Simulation summary

Compound, Space group, Functional, Remark, Energy of mixing from PtTeSe4 and PtTeS4 in the C2/m structure [meV/atom]
PtTeSe3S, P1, B1WC, doubtful: it includes the strain energy of another functional's geometry, 1.322